Benchmark for Mo2Fe21C6 (Fm-3m)

Lattice constant a. In the lab it is 10.546 Å (D8_4 ordered). Calculations give 10.46 Å with DFT-PBE.